Computed values

| compound | symmetry | system | functional | remark | result |
|---|---|---|---|---|---|
| Ir(111) surface with a quarter monolayer of fcc-hollow O ((2×2) ordered) after taking up 11.8 F per nm² | - | reaction 1/2 F2(g) → F(surface), A = 1.02 nm² per surface cell | r²SCAN+rVV10 | this method missed its lab check; a rebuilt layer, which a real surface needn't reach; r2SCAN+rVV10's magnetism here may be an artefact | mean reaction energy between zero coverage and this coverage -2.31 eV; mean ΔE_rxn from 7.9 nm⁻² up to this coverage -2.07 eV |
| SiH3CH3* → SiH2CH3* + H* step on CoSi2(111) with Si termination and 3.4 EtCp per nm² preadsorbed | - | lateral cell area: 1.49 nm² | harmonic transition-state theory on RPBE//rev-vdW-DF2 | the layer has a lower arrangement that the search missed; the barrier may be too high, as the path starts above the reactants' lowest state; the reactant is unbound in this method, so this means little | decadic logarithm of the forward rate coefficient in s⁻¹ at 200 °C -10.0; decadic logarithm of the forward rate coefficient in s⁻¹ at 300 °C -6.3; decadic logarithm of the forward rate coefficient in s⁻¹ at 400 °C -3.8 |
| bare (001) surface of monoclinic HfO2 | - | Si atom (bonded to 3 H and Si) of intact adsorbed Si2H6, coverage 0.95 × 10¹⁴ cm⁻² | r²SCAN ΔSCF on r²SCAN+rVV10 geometries | its lab check passed, but had no case like this; the surface is metastable, as it has a lower form; at best metastable, as a reacted form is lower; a bond of the surface opens | Si 2p3/2 core ionization energy (relative to the vacuum level of the surface with no adsorbate, calibrated using one experimental peak) 106.13 eV |
| SiO2 on Si0.75Ge0.25(110) strained to Si | - | Si dangling bond (backed by three Si, a centre of the Pb family) with P in place of the Si near the interface, 1.0 Å into the Si0.75Ge0.25 from interface 1 | DFT (r2SCAN) | one site in one model; shallow levels aren't counted | stable charge from the valence band maximum to the conduction band minimum of Si0.75Ge0.25 0.00 e |
| dehydrated amorphous SiO2 surface exposing strained silicon atoms and bearing 1.4 free OH groups per square nanometer | - | Mo atom (bonded to 12 C, and to Si of the surface) of intact adsorbed Mo(C6H6)2, coverage 0.69 × 10¹⁴ cm⁻² | HSE06 ΔSCF on r²SCAN+rVV10 geometries | not checked against measurements; one small patch, and a learned potential made the glass; the surface is metastable, as it has a lower form; less sure for a transition metal in a compound | Mo 3d5/2 core-level shift with respect to Mo bound to 12 C atoms in gaseous Mo(C6H6)2 1.85 eV |
| reaction Hf(CH3O)(MeCp)2(NH)* → Hf(CH3OH)(MeCp)2N* on Hf/N-terminated HfN(100) | - | - | RPBE//rev-vdW-DF2 | - | energy barrier for the surface reaction from the adsorbed initial state 1.78 eV |
| LiNbO3-type LiTaO3 | - | Pt_Li | G0W0 from r²SCAN + r²SCAN relaxation energies | spin-orbit coupling matters here, and is left out; less sure for a partly filled d or f shell; an unsure finite-size correction; the carriers may be the host's own; a charge may not be stable; the host's gap is unsure; not converged with the cell's size; not checked against measurements | (4+/3+) defect level above the top of the valence band 0.56 eV |
| the reaction HCOOH* → HCO* + OH* on Mo(110) precovered with 2.3 (Cp) per nm² | - | 1.75 nm² cell | optB88-vdW//rev-vdW-DF2 | the same calculation in rev-vdW-DF2 missed its lab check on clean surfaces' barriers | energy barrier for the surface reaction from the adsorbed initial state 0.16 eV; E_a,rev (from separately adsorbed products) 1.45 eV |
| gaseous TeMePh | - | name: methyl(phenyl)tellurium | binary-encounter-Bethe (BEB) theory on G0W0 levels//ωB97X-D3(BJ) | this method missed its lab check | maximum total electron ionization cross section σ_max 23.2 Å² |
| (0001)-oriented α-Al2O3 with a hydroxylated surface (15.3 bridging OH sites/nm²) | - | band of the Ru-C stretch of C bonded to O and Ru (mixed with the skeletal bend at C bonded to O and Ru; skeletal bend at Ru bonded to six C and O; one mode per cell) at the reacting site after the step Ru(chd)(CO)3 → Ru(chd)(CO)2* + CO (chd = 1,3-cyclohexadiene), A_cell = 1.4 nm² | rev-vdW-DF2 | the product may have lower forms | mean length of the bonds involved in the stretch 1.879 angstrom |
| wet-etch step in which HF in water breaks the Si-H bond of SiH(OH)2-H | - | microsolvated by 3 extra waters, 1 mol/L etchant, associative route, not the most favorable path found | LC-ωPBE-D3(BJ)/SMD//B3LYP-D4 | this method missed its lab check; a structure keeps a stray imaginary mode | Gibbs energy of activation at 25 °C taken as the largest increase from the reactants or any preceding minimum 74.6 kJ/mol |
| 4H-SiC | P63mc | N on C's site next to N on C's site, 4H polytype, charge 0, on the C site with 4 Si at 1.89 Å and the C site with 4 Si at 1.88 to 1.90 Å | DFT (r2SCAN) | such values missed their lab check; the frozen core may make Si's shifts 10 to 20% too large | initial-state Si 2p BE shift vs. pristine bulk (one atom, 1.7 Å from defect center) -0.02 eV; mean initial-state Si 2p binding energy shift of 2 atoms at 2.3 Å from the defect centre, relative to the pristine crystal 0.39 eV; mean initial-state Si 2p binding energy shift of 2 atoms at 2.4 Å from the defect centre, relative to the pristine crystal 0.53 eV; initial-state Si 2p BE shift vs. pristine bulk (one atom, 3.2 Å from defect center) 0.36 eV; initial-state Si 2p BE shift vs. pristine bulk (one atom, 3.4 Å from defect center) 0.30 eV |
| Si(001) with an overlayer of HfO2 | - | Hf atom (bonded to 5 O at 2.01 to 2.17 Å and 1 Hf at 3.46 Å; 2.0 Å from the defect's centre; 6.7 Å into the amorphous HfO2 from the interface) at an O vacancy (charge 0; 6.6 Å into the amorphous HfO2 from the interface) in a stack | HSE06 ΔSCF | atoms' shifts narrowly missed their lab check; one small model of the interface; the frozen core made Hf's shifts 21% too large in test molecules | Hf 4f binding energy shift relative to the average inside the defect-free amorphous HfO2 -0.48 eV |
| amorphous In-Ga-Zn oxide (In:Ga:Zn = 2:3:1) | - | O atom (neighbours Ga at 1.83 Å (which has 5 O), Ga at 1.96 Å (5 O), In at 2.26 Å (5 O)), defect-free, quenched sample 1, rearranged to a lower form, 1 eV broadening, energy scale calibrated to ZnO's measured peak | LAK with a full core hole on r²SCAN geometries | such values missed their lab check; a learned potential made the glass | oxygen K-edge XAS onset (0.25 Mb cross-section threshold) 531.67 eV; centroid energy of the O K-edge absorption spectrum between 528 and 548 eV 538.37 eV; photon energy of the 1st of 2 absorption maxima at the oxygen K edge 534.1 eV; O K-edge photoabsorption peak location (no. 2 of 2) 538.8 eV |
| an O vacancy near the interface of orthorhombic HfO2(100) on amorphous SiO2 | - | 3.0 Å into the amorphous SiO2 from interface 1, at a site bonded to 2 Si | hybrid DFT (HSE06) | one site in one model; this method missed its lab check | effective U for charge state +1 -0.90 eV |
| aqueous [Ni(HO2)(H2O)5]²⁺ + e⁻ = [Ni(HO2)(H2O)5]⁺ | - | ligand, in any protonation state: peroxide | ωB97M-V/SMD//B3LYP-D4 with 12 explicit outer waters | the method's mean absolute error on like measurements is 0.19 V; a ligand is largely a radical, so the oxidation state is only formal | E°_red (vs. SHE) 1.15 V |
| reaction Al(hfac)Cl2* → Al(hfac)Cl* + Cl* on Al/Cu-terminated η2-CuAl(001) (axes b < c < a) | - | hfac: hexafluoroacetylacetonate | RPBE//rev-vdW-DF2 | this method puts whole depositions too far uphill | reaction energy with each species adsorbed separately -0.43 eV |
| amorphous In-Zn oxide (In:Zn = 1:1) | - | O atom (bonded to 1 In and 3 Zn; 3.87 Å from the defect) at an O vacancy holding one H (charge -1; as H on metal; the missing O was bonded to 1 In and 3 Zn; nearest metals Zn at 2.2 Å, Zn at 2.2 Å, Zn at 2.2 Å, In at 2.3 Å and Zn at 2.7 Å) | DFT (r2SCAN) | not checked against measurements; a learned potential made the glass; it may ionize in a larger cell; metals trap two of the electrons, and in HSE06 such forms are almost never as stable as charge +1; without the cell's charged background, about 0.2 eV higher per unit of positive charge; with the core hole its sign may differ | initial-state ΔBE(O 1s) vs. the O mean in the defect-free film 0.04 eV; O 1s binding energy shift in the initial-state approximation, relative to the same atom without the defect 0.24 eV |
| clean GaP(110) | - | reaction Zn (adatom) + Ga (top layer) → Zn (top layer) + Ga (adatom) (an adatom's exchange into the top layer), 1.25 nm² cell | RPBE//r²SCAN+rVV10 | not checked against measurements | Δ_rE -0.05 eV |
| H interstitial in amorphous In-Ga-Zn-O (In:Ga:Zn = 2:2:1) | - | 168-atom model no. 8 | HSE06 (relaxed in HSE06) + transition-state theory with r²SCAN prefactors | a learned potential made the glass; the activation energy is too high, to judge by measurements | activation energy of the defect's diffusivity at charge +1, 100 to 400 °C 1.01 eV; log10 D_0 (cm²/s), q = +1, 100–400 °C -1.7 |
| otherwise H-terminated Si(110) | - | band of the bend of SiH bonded to three Si (4 modes per cell) beside the reacting site before the step PH3(g) → PH2* + H* (at two bonded surface atoms (bare Ge and bare Ge)), A_cell = 1.3 nm² | DFT-PBEsol | not checked against measurements; rough, from few k-points | in-plane infrared intensity I_x + I_y per cell 1200 km/mol |
| tetragonal SrTiO3 | - | Cu_Ti, total magnetic moment 0 μB for q = +1 and 1 μB for q = 0 | DD-r²SCAN + one-dimensional multiphonon theory with HSE06 coupling | a lower electronic state was found; depends on the cell's size; may include a distortion of the host itself; other routes probably dominate; such values missed their lab check badly, and real capture can be far faster | direct MPE electron capture cross section at 300 K (initial charge +1) 5.2e-22 cm² |
| amorphous indium gallium oxide with an atomic In:Ga ratio of 1:1 | - | Ga atom (bonded to 4 O; 2.99 Å from the defect) at interstitial H (charge -1; as H on metal; nearest metals In at 1.8 Å, In at 2.2 Å, In at 2.5 Å, Ga at 3.0 Å and Ga at 3.2 Å) | LAK on r²SCAN geometries | such values missed their lab check; a learned potential made the glass; usually not the lowest form at this charge | ⁷¹Ga quadrupole coupling constant (C_Q) -10.7 MHz |
| inward B transport at the spin-polarized, ferromagnetic Ni(100) surface | - | 1.8 B atoms/nm², from the lowest-energy site within 2.15 Å below the surface to the lowest-energy site at a depth of 2.15–4.3 Å | r²SCAN+rVV10 on rescaled rev-vdW-DF2 geometries | not checked against measurements; a host atom moved far off its site; a whole plane shifted sideways, so it may depend on the slab's size; the saddle leads to a state with a displaced host atom; not the effective barrier, as the route passes a lower minimum that would trap the atom | transition-state energy relative to the initial state, excluding zero-point energy 1.65 eV |
| SiH2Cl2 on the Si-terminated TiSi2(111) slab (Strukturbericht C54, initial F adatom density 15.4 per nm²) | - | lateral cell area: 1.36 nm² | r²SCAN+rVV10//rev-vdW-DF2 | the same calculation in rev-vdW-DF2 missed its lab check on clean surfaces; the surface itself rearranges; the layer rearranges into a lower form than its reference; may include a further rebuilding of the surface | binding energy to the surface (negative if bound) -0.39 eV |
| zinc-blende GaAs | F-43m | Au on Ga's site, in its lowest form at each charge | DFT (r2SCAN) | - | triply degenerate eigenvalue of the elastic dipole tensor (q = -2, E_F = E_v, > 0 for dilatation of the crystal) 2.8 eV |
| clean anatase TiO2(101) | - | F atom (bonded to B, and to Ti of the surface) of intact adsorbed BF3, coverage 0.86 × 10¹⁴ cm⁻² | r²SCAN ΔSCF on r²SCAN+rVV10 geometries | not checked against measurements | F 1s binding energy shift relative to F bonded to B in gas-phase BF3 -3.81 eV; initial-state contribution to the F 1s core-level shift relative to F bonded to B in gas-phase BF3 -1.01 eV; core-hole screening part of the F 1s CLS relative to F bonded to B in an isolated BF3 molecule -2.80 eV |
| SiHCl2 adsorbed on Ru/Si-terminated CsCl-type RuSi(110) precovered with 6.2 CO per nm² | - | lateral cell area: 0.97 nm² | RPBE//rev-vdW-DF2 | the same calculation in rev-vdW-DF2 missed its lab check on clean surfaces | ΔE_form with HCl, SiH4 and H2 gases as the energy reference -1.38 eV; coverage-induced change in adsorption energy from the clean surface (positive if weaker) 0.78 eV |
| amorphous Ru30Al45C25 | - | melt-quenched | DFT-PBEsol | some light atoms bonded to each other; not fully relaxed; a learned potential made the glass | mass-to-volume ratio m/V 5.89 g/cm^3 |
| outward migration of B at the tetragonal MoSi2(110) surface with mixed Mo/Si termination | - | from the preferred subsurface site in the top 2.15 Å to the preferred adsorption site, at 1.9 B atoms per nm² | rev-vdW-DF2 | not checked against measurements; metastable, as a structure with a displaced host atom lies lower; the highest saddle may be that of a move along the surface; the saddle leads to a state with a displaced host atom | energy barrier for the entire pathway, neglecting zero-point vibrational energy 0.23 eV; zero-point energy correction to the barrier -0.02 eV; rate prefactor ν at 300 °C 9.9e+12 s⁻¹ |
| ScAl7N8 | Cm | substitutional vanadium impurity at the Al site, ordered-alloy cell, site 2a, N coordination number 4, mean interatomic distance to these N atoms 1.91 Å | hybrid DFT (HSE06) | this method missed its lab check | upper limit of the stable charge-state range 2 e |
| an extra Mg atom in amorphous Y2O3 | - | charge +2, mean over cells | DFT (r2SCAN) | not checked against measurements; a learned potential made the glass | migration barrier over 10 Å from the lowest-energy site 3.21 eV |